DFT results

uncovered TiN(100) compared with amorphous SiO2 having an OH density of 4.1 nm⁻², initial uptake of WCl5 after the inhibitor (dimethylamino)trimethylsilane (100 Pa; a layer with a one-molecule gap in each cell wherever it stays), precursor at 10 Pa; transition-state theory on r2SCAN+rVV10 (no better than guessing on published processes) (remark: this method missed its lab check on sticking probabilities; first steps on ideal surfaces, not a film's selectivity; one patch of a glass that a learned potential made; the slab has a lower form; this approach missed its lab check on selectivity); decades of uptake selectivity, TiN(100) over SiO2, at 250 °C 2.9